Computed values

r²SCAN run on interstitial C near the interfaces of SiO2 on 4H-SiC(0001) and (000-1), 0.9 Å into amorphous SiO2 from interface 2 (C face, (000-1), of 4H-SiC), bonded to 2 O + 1 Si at charge +1 and to 2 O + 2 Si at charge -2 (remark: one site in one model; one charge is only metastable; includes a wider rearrangement of the stack; the defect moves or rebonds away from this site; its depth differs with its charge; the same calculation in HSE06 missed its lab check) finished: 0/-1 CTL referenced to the 4H-SiC VBM = 2.94 eV